According to r2SCAN, a (110) slab of MnAu8Cu2 (~8 Å thick, indexed on the ordered crystal's axes, outermost Au replaced by Hg) has a density of states within about 0.2 eV of the Fermi energy of 0.351 states/eV per atom and a largest local magnetic moment (spin contribution) of 4.418 Bohr magnetons.

According to OFR2, TaRh (space group P2/m, no. 10) has a density of states within about 0.2 eV of the Fermi energy of 0.937 states/eV per atom.